PBE gives ordered CdTe$_{0.5}$Se$_{0.5}$ in P$\bar{4}$m2 ((001)-plane biaxial strain: -4.5%) a lattice parameter a of 4.320 Å, a c-axis lattice parameter of 6.750 Å, a volumetric mass density of 5.686 g/cc, an average distance from each atom to its closest neighbor of 2.710 Å, a shortest Te–X distance (X in the first shell) of 2.808 Å and a distance from tellurium to the furthest atom in its first coordination sphere of 2.808 Å.